r²SCAN shifted to the HSE06 gap predicts that tetragonal Fr3Hg2F7 (space group I4/mmm) has a threshold energy for direct absorption of 1 per micrometer of 4.73 eV, a computed absorption threshold measured from the band-gap energy of 1.72 eV, a threshold energy for direct absorption of 10 per micrometer of 5.03 eV, a direct-transition absorption coefficient α(589 nm) of 0.00 per μm and a maximum theoretical PV efficiency for a 0.5-micrometer-thick absorber (direct absorption only) of 0.0 %.
DFT-r2SCAN gives orthorhombic Ti2Cr4Si5 (space group Ibam) a Cr–Si nearest-neighbor distance of 2.35 Å, a distance between nearest silicon atoms of 2.35 Å, a distance between nearest chromium atoms of 2.39 Å and a Ti–Si nearest-neighbor distance of 2.56 Å.
DFT-r2SCAN gives orthorhombic CaCo2Ga3 (space group Cmcm) a largest magnetic moment from the spin density integrated over an atomic sphere of 1.46 Bohr magnetons.
DFT-r2SCAN gives Cu7Zn (space group Fm-3m) a formation energy from the elements of 0.0 eV/atom.